Simulation summary

gas-phase dissociation SnCl2(OtBu) → SnCl2 + OtBu by r²SCAN-D4//ωB97X-D3(BJ) (remark: not checked against measurements) => bond dissociation energy at 0 K 1.45 eV
gaseous WH2Cl4, name: tetrachlorodihydridotungsten by ωB97M-V without VV10//ωB97X-D3(BJ) (remark: not checked against measurements) => mean static electronic polarizability 16.3 Å³
gas-phase dissociation MoCp2(OMe)2 → MoCp(OMe)2 + Cp by ωB97M-V//ωB97X-D3(BJ) (remark: not checked against measurements) => bond dissociation energy at 0 K 2.22 eV
ZrHfO4 in Pc, Cu substituting for Hf (CuHf), total magnetic moment 2 μB for q = -1 and 1 μB for q = -2 by HISS => mass-weighted displacement ΔQ between the charge states (-1/-2) 1.90 amu^½ Å, largest displacement of an atom between the charge states (-1/-2) 0.22 Å